Calculated properties

formula; space group; method; result
RbKPtS2; Imm2; r²SCAN+rVV10; "S 3p PDOS per atom integrated over occupied states 4.9; DOS-weighted average of E − E_VBM over occupied S 3p states -2.98 eV"
C₁₁H₇ClO₃; P-1; r²SCAN+rVV10; "C 2p PDOS per atom integrated over occupied states 2.6; DOS-weighted average of E − E_VBM over occupied C 2p states -5.11 eV; H 1s PDOS per atom integrated over occupied states 0.7; DOS-weighted average of E − E_VBM over occupied H 1s states -5.38 eV; O 2p PDOS per atom integrated over occupied states 4.5; DOS-weighted average of E − E_VBM over occupied O 2p states -3.88 eV"
Nb2MnGa3; R-3m; r²SCAN; "Ga 4p PDOS per atom integrated over occupied states 2.4; occupied Ga 4p band center relative to the Fermi level -4.08 eV"
P₄Rh₆Y; P-6; r²SCAN; "Y 4d PDOS per atom integrated over occupied states 2.1; occupied Y 4d band center relative to the Fermi level -3.74 eV; Rh 4d PDOS per atom integrated over occupied states 8.2; occupied Rh 4d band center relative to the Fermi level -3.36 eV; P 3p PDOS per atom integrated over occupied states 3.4; occupied P 3p band center relative to the Fermi level -5.41 eV"
ZrO2; P4/n; r²SCAN; "Zr 4d PDOS per atom integrated over occupied states 1.7; DOS-weighted average of E − E_VBM over occupied Zr 4d states -3.32 eV; O 2p PDOS per atom integrated over occupied states 4.9; DOS-weighted average of E − E_VBM over occupied O 2p states -2.29 eV"
PdSe₃Te₄Y₈; R-3m; r²SCAN+rVV10; "Te 5p PDOS per atom integrated over occupied states 4.6; occupied Te 5p band center relative to the Fermi level -4.24 eV; Se 4p PDOS per atom integrated over occupied states 4.6; occupied Se 4p band center relative to the Fermi level -5.11 eV"
Pd₄SbSn; Pnma; r²SCAN; "Pd 4d PDOS per atom integrated over occupied states 9.4; occupied Pd 4d band center relative to the Fermi level -3.26 eV; Sn 5s PDOS per atom integrated over occupied states 1.4; occupied Sn 5s band center relative to the Fermi level -8.17 eV; Sn 5p PDOS per atom integrated over occupied states 2.6; occupied Sn 5p band center relative to the Fermi level -3.99 eV"
Li3Y3PaS8; R-3m; r²SCAN; "Y 4d PDOS per atom integrated over occupied states 1.7; Pa 6d PDOS per atom integrated over occupied states 2.5; Pa 5f PDOS per atom integrated over occupied states 1.8; DOS-weighted average of E − E_VBM over occupied Pa 5f states -1.43 eV; S 3p PDOS per atom integrated over occupied states 4.8; DOS-weighted average of E − E_VBM over occupied S 3p states -3.80 eV"